HSE06 predicts that Ga7AlN4P4 (space group P3m1) (remark: doubtful: it includes the strain energy of another functional's geometry) has a formation enthalpy of -0.35 eV/atom.

PBEsol gives Pb2GeSSe2 (space group Imm2) a formation enthalpy of -0.42 eV/atom.

optB88-vdW gives K2InBr5 (space group C2) (remark: doubtful: it includes the strain energy of another functional's geometry) a formation enthalpy of -1.56 eV/atom.

PBEsol gives InGa3P2As2 (space group Cm) a formation enthalpy of -0.31 eV/atom.